r2SCAN+U shifted to the HSE06 gap run on NH4Fe(HAsO4)2 (space group P-1, no. 2) finished: onset of direct absorption at 1 per μm = 3.81 eV, calculated onset above band gap = 0.08 eV, onset of direct absorption at 10 per μm = 4.70 eV, direct absorption at 589 nm = 0.00 per μm, efficiency of an ideal solar cell 0.5 μm thick by direct absorption = 0.2 %
r2SCAN+rVV10 run on CeGdSi2I2 (space group P3m1, no. 156) finished: volume = 29 Å³/atom
DFT (r2SCAN) run on ordered ZnSn0.5Ge0.5N2 (space group Pmn21, no. 31), Sn-119 Mossbauer data finished: isomer shift against CaSnO3 or SnO2 (Sn) = 0.97 mm/s, quadrupole splitting (Sn) = -0.36 mm/s, field gradient Vzz (Sn) = 4.17 ×10²¹ V/m², field gradient's asymmetry (Sn) = 0.46
DFT (r2SCAN) run on InGa2Sn2 (space group P4/mbm, no. 127) finished: nearest neighbours (Ga–Sn) = 2.98 Å, nearest neighbours (In–Sn) = 3.22 Å
r2SCAN+rVV10 run on Rb2Pb3Br8 (space group C2/m, no. 12) finished: nearest neighbours (Pb–Br) = 2.95 Å, nearest neighbours (Rb–Br) = 3.37 Å
r2SCAN+rVV10 run on K2SrUTe4 (space group P2/m, no. 10) finished: hole mass (along b) = 0.40 m_e, hole mass (at 7° from a) = 4.5 m_e, hole mass (at 7° from the normal to the ab plane) = 11 m_e
DFT (r2SCAN) run on Na2Au (space group I4/mcm, no. 140) finished: electrons per atom (filled shells, Au 5d) = 9.8, band centre from the Fermi level (filled shells, Au 5d) = -4.30 eV
DFT (r2SCAN) run on Ti4TaRh3 (space group P4/mmm) finished: formation energy = -0.6 eV/atom
r2SCAN shifted to the HSE06 gap run on Ba2CaWO6 (space group I4/m) finished: onset of direct absorption at 1 per μm = 4.74 eV, calculated onset above band gap = 0.39 eV, onset of direct absorption at 10 per μm = 4.88 eV, direct absorption at 589 nm = 0.00 per μm, efficiency of an ideal solar cell 0.5 μm thick by direct absorption = 0.0 %
r2SCAN+rVV10 run on C6H16Cl4N2O4Pd (space group P-1, no. 2) finished: electrons per atom (filled shells, N 2p) = 3.9, band centre from the valence band top (filled shells, N 2p) = -8.09 eV, electrons per atom (filled shells, H 1s) = 0.6, band centre from the valence band top (filled shells, H 1s) = -6.31 eV, electrons per atom (filled shells, Pd 4d) = 8.8, band centre from the valence band top (filled shells, Pd 4d) = -1.29 eV
DFT (r2SCAN) run on YScCuAl (space group F-43m) finished: electrons per atom (filled shells, Al 3p) = 2.7, band centre from the Fermi level (filled shells, Al 3p) = -1.86 eV
r2SCAN+rVV10 run on C2H7NO3S (space group P21/c, no. 14) finished: formation energy = -0.6 eV/atom
DFT (r2SCAN) run on Cu5Ge2 (space group Cmcm, no. 63) finished: interband ε2 (3 eV) = 9.7, interband ε2 (5 eV) = 7.7
DFT (r2SCAN) run on Ge2N3H (space group Cmc21, no. 36) finished: volume = 12 Å³/atom
DFT (r2SCAN) run on Fe15GaAl4 (space group P4/mmm) finished: plasma frequency = 3.54 eV, rms Fermi velocity = 3.87 ×10⁵ m/s, resistivity times mean free path = 17.1 ×10⁻¹⁶ Ω m², lowest plasma frequency = 3.23 eV, highest plasma frequency = 3.68 eV, resistivity times mean free path along best axis = 15.4 ×10⁻¹⁶ Ω m²
DFT (r2SCAN) run on Sc2InSe (space group R3m, no. 160) finished: net magnetic moment = 0.0 μB/atom